DFT results

Compound  Space group  Theory  Result
cubic Mg2CuAu  Fm-3m  r2SCAN  interband ε2 (0.5 eV) 27; interband ε2 (0.75 eV) 13; interband ε2 (1 eV) 19; interband ε2 (1.25 eV) 27; interband ε2 (1.5 eV) 20; interband ε2 (2 eV) 23
GaCsSe$_2$-mC64  C2/c  r2SCAN+rVV10  formation energy -1.18 eV/atom
Ir$_4$RhCa$_2$B$_4$  Fmmm  r2SCAN  reflectance (450 nm) 43 %; reflectance (550 nm) 48 %; reflectance (633 nm) 49 %; reflectance (650 nm) 49 %
Ag$_5$Ir$_2$La$_4$  P2/m  r2SCAN  volume 24.8 Å³/atom
Ag$_3$Te$_2$Cl$_2$  C2/m  r2SCAN+rVV10  electrons per atom (filled shells, Cl 3p) 5.6; band centre from the Fermi level (filled shells, Cl 3p) -3.87 eV
PtCa$_2$Si$_2$  C2/m  r2SCAN  states at Fermi level with spin-orbit coupling 0.33 per eV per atom; cohesive energy with spin-orbit coupling 4.57 eV/atom
triclinic C18H18AuN6NaO2S6  P-1  r2SCAN+rVV10  elastic constant (C11) 19.4 GPa; elastic constant (C12) 8.2 GPa; elastic constant (C13) 10.9 GPa; elastic constant (C22) 21.7 GPa; elastic constant (C23) 16.2 GPa; elastic constant (C33) 24.7 GPa
Mg2Mo3O8  P63mc  r2SCAN+U  shear modulus 84.5 GPa; Young's modulus 219 GPa; Poisson ratio 0.30; density 5.41 g/cm³; hydrostatic bulk modulus 175 GPa; universal anisotropy index 0.50